We ran r2SCAN meta-GGA on Rh3Al5 (space group Cmmm) and found that its spin polarisation of the current, negative for the minority spin is 0.00 %, its lowest plasma frequency of any direction is 3.95 eV, its highest plasma frequency of any direction is 5.38 eV, its resistivity times mean free path is 14.4 10⁻¹⁶ Ω m², its resistivity times mean free path, along the best axis is 11.2 10⁻¹⁶ Ω m² and its resistivity times mean free path, along the worst axis is 18.4 10⁻¹⁶ Ω m². We ran r2SCAN meta-GGA on RhMgSi (space group Pnma) and found that its magnetic moment is 0.00 μB per atom. We ran r2SCAN meta-GGA on Y5Ge4 (space group Cmce) (remark: another defect is cheaper) and found that its energy of the cheapest swap of two unlike atoms is 4.78 eV. When IrZr2 (space group I4/mcm) is calculated with r2SCAN meta-GGA, the formation energy is -0.73 eV per atom. We ran r2SCAN meta-GGA on Hg3AuMg4 (space group P4/mmm) and found that its shear modulus is 20 GPa and its Young's modulus is 55 GPa. When ordered Ba0.25Sr0.75Ga2Se4O12 (space group P1) is calculated with HSE06 hybrid DFT, the formation energy is -1.38 eV per atom. We ran r2SCAN meta-GGA on an interstitial Ne atom in Pd3Ni8As4 (space group Fm-3m) and found that its volume that one added Ne atom takes up is 14.8 Å³ and its change of the cell's net moment with one Ne atom added is 0.00 μB. We ran r2SCAN meta-GGA on CuNi2Y2 (space group Immm) and found that its volume is 17.8 Å³ per atom.